Simulation summary

## Zr2N2O (I4/mmm)
OFR2 results
formation energy: -2.3 eV/atom

## KAs<sub>3</sub> (I4/mcm, No. 140)
LDA results
remark: doubtful: it includes the strain energy of another functional's geometry
formation energy: 0.3 eV/atom

## Cd<sub>3</sub>ZnMgTe<sub>5</sub> (P1, No. 1)
PBEsol results
formation energy: -0.5 eV/atom

## Ga2Al3Bi5 (I-4m2)
HSE06 results
formation energy: 0.0 eV/atom

## Cd<sub>4</sub>SbAsI<sub>2</sub> (I-4, No. 82)
LDA results
remark: doubtful: it includes the strain energy of another functional's geometry
formation energy: -0.3 eV/atom

## Pb<sub>6</sub>SSe<sub>3</sub>Te<sub>2</sub> (C2/m, No. 12)
PBEsol results
formation energy: -0.5 eV/atom

## HfAu2Al (P63/mmc)
PET-OMat-S (machine-learned potential) results
formation energy: -0.5 eV/atom

## GaBa<sub>2</sub>O<sub>3</sub>Cl (P4/nmm, No. 129)
WC results
remark: doubtful: it includes the strain energy of another functional's geometry
formation energy: -2.6 eV/atom

## double perovskite TaLaCa<sub>2</sub>O<sub>6</sub>
r²SCAN results
formation energy: -3.4 eV/atom

## Ga<sub>5</sub>N<sub>2</sub>As<sub>3</sub> (Imm2, No. 44)
PET-OMAD-S (machine-learned potential) results
formation energy: -0.2 eV/atom

## IrLiS<sub>2</sub> (R-3m, No. 166)
vdW-DF3-opt1 results
formation energy: -0.8 eV/atom

## Mg3ZnGe2O8 (R-3m)
r²SCAN results
formation energy: -2.4 eV/atom

## Pb<sub>2</sub>GeSeTe<sub>2</sub> (Imm2, No. 44)
HSE06 results
formation energy: -0.3 eV/atom

## ZrV2Al2 (P4/mbm)
PBEsol results
formation energy: -0.1 eV/atom

## NaAgZnSiTe4 (I-4)
HSE06 results
formation energy: -0.5 eV/atom

## Cs2SrPb2Se4 (C2/m)
optPBE-vdW results
formation energy: -1.2 eV/atom

## CdLiN (R3m, No. 160)
PBEsol results
formation energy: -0.3 eV/atom

## CaFe2O4-type Sc<sub>2</sub>SrO<sub>4</sub>
MACE-MPA-0 (machine-learned potential) results
formation energy: -3.5 eV/atom

## double perovskite TaLa<sub>2</sub>LiO<sub>6</sub>
r²SCAN results
formation energy: -3.4 eV/atom

## HgCd4S2Se3 (R3m)
PBEsol+D3 results
formation energy: -0.5 eV/atom

## GaTiSr<sub>2</sub>N (P4/mmm, No. 123)
r²SCAN results
formation energy: -0.6 eV/atom

## TaAlO<sub>4</sub> (F-43m, No. 216)
PBEsol results
formation energy: -2.9 eV/atom

## Ga<sub>2</sub>STe<sub>2</sub> (Cc, No. 9)
PBEsol results
formation energy: -0.4 eV/atom

## TiHf<sub>3</sub>P<sub>4</sub> (P3m1, No. 156)
r²SCAN results
formation energy: -1.4 eV/atom